Calculated properties

compound & system & method & remark & result \\
\hline
a-HfO$_2$ with an OH site density of 6.7 sites/nm² & HfCl4 adsorbed on a full inhibitor layer of 1,2,4-triazole (bound by triazole + OH* → C2H2N3* + H2O; 4.2 per nm²), less one molecule per cell,, cell footprint 1.19 nm² & transition-state theory on r2SCAN+rVV10 & not checked against measurements; one patch of a glass that a learned potential made; the adsorbed precursor has a lower state, perhaps behind a barrier; with estimated vibrations & molecular desorption activation energy from the local Arrhenius slope at 250 °C 1.38 eV; log10(A$_{des}$ / s⁻¹) for molecular desorption at 250 °C 17.5; log10 of the rate constant for non-dissociative desorption in s⁻¹ at 150 °C 1.1; log10 of the rate constant for non-dissociative desorption in s⁻¹ at 250 °C 4.2; log10 of the rate constant for non-dissociative desorption in s⁻¹ at 350 °C 6.3 \\
clean TiN (100) facet & reaction [C2H3O2]* + Mo(CO)6 → [C2H3O2]Mo(CO)5* + CO at a full inhibitor layer of acetic acid (bound by AcOH → C2H3O2* + ½ H2; 5.6 per nm²), less one molecule per cell,, surface cell area 1.78 nm², p = 10 Pa & transition-state theory on optB88-vdW//r2SCAN+rVV10 & not checked against measurements; an upper limit; with estimated vibrations & Arrhenius activation energy for reaction from the adsorbed state (250 °C) 1.49 eV; log k (base 10, k in s⁻¹) for the surface reaction from the adsorbed state at 250 °C -1.2; log10 of the reactive uptake coefficient at 250 °C -11.0 \\
clean (110) surface of tungsten & reaction Mo(cht)(CO)3 → C10H7MoO3* + H* (by C-H scission; Mo(cht)(CO)3 = tricarbonyl(cycloheptatriene)molybdenum) at a full inhibitor layer of pyridine (bound by pyridine → C5H4N* + ½ H2; 4.7 per nm²), cell footprint 1.48 nm² & optB88-vdW//r2SCAN+rVV10 & not checked against measurements; a product has no bond to the surface, and might desorb; the inhibitors move aside, over an unknown barrier; the reference layer relaxed to a lower form & ΔE, separated reactants → adsorbed products -0.04 eV \\
Ru(0001) with O adatoms occupying 25% of the hcp hollow sites in a (2×2) array & MoO2Cl2 adsorbed on a full inhibitor layer of (dimethylamino)trimethylsilane (bound by SiMe3(NMe2) → SiC3H9* + C2H6N*; 1.1 per nm²), less one molecule per cell,, surface cell area 1.76 nm², p = 10 Pa & transition-state theory on r2SCAN+rVV10 & not checked against measurements; with estimated vibrations & log10 of the equilibrium fractional coverage by the intact molecule at 400 °C, ignoring reactions 0.0 \\
a-SiO$_2$ with an OH site density of 4.1 sites/nm² & reaction C10H23Si* + H2 → C10H24Si + H* at a full inhibitor layer of (dimethylamino)dimethyl(octyl)silane (bound by SiMe2(nOct)(NMe2) + H* → SiC10H23* + C2H7N; 2.8 per nm²), cell footprint 1.45 nm² & r2SCAN+rVV10 & crowded by its periodic images; one patch of a glass that a learned potential made; the reference surface relaxed to a lower form; the slab has a lower form & net Bader charge of the reacting O atom at the TS -1.54 e; net Bader charge of the reacting Si atom at the TS 2.92 e \\
bare Cu(111) & HfCl4 adsorbed on a full inhibitor layer of 1,3-diisopropylimidazol-2-ylidene (bound by IiPr → IiPr*; 1.3 per nm²), less one molecule per cell,, 1.48 nm² cell, gas at 10 Pa & transition-state theory on optB88-vdW//r2SCAN+rVV10 & not checked against measurements; with estimated vibrations & log10 of the equilibrium fractional coverage by the intact molecule at 250 °C, ignoring reactions -1.3 \\